At the ωB97M-V//r2SCAN+rVV10 level, the etch step (*O)2SiF(OH) + HCl(g) → (*O)2SiClF + H2O(g) (HCl replacing OH) on amorphous SiO2 with 4.1 OH per nm² (at a site where one Si atom starts bonded to F at 1.59, O at 1.59, O at 1.61, O at 1.63 Å, 1.45 nm² cell) (remark: r2SCAN+rVV10 missed its lab check on barriers; one patch of a glass that a learned potential made; one site of one small amorphous model; the reference surface relaxed to a lower form; the surface is metastable, as it has a lower form) shows an activation energy from the adsorbed state of 0.92 eV.